AlZnSc$_{2}$ [P4/mmm, tetragonal] was studied in HSE, where its theoretical band gap equals 0.00 eV. Within DD-PBE0, 2H-MoTe$_{2}$ [P6$_{3}$/mmc, hexagonal] (-1% biaxial strain in the (0001) plane) is found to have a theoretical band gap of 1.04 eV. When unstrained MoTe2 (P63/mmc) is measured, the band gap is 1.0 eV (single crystal, resistivity versus temperature).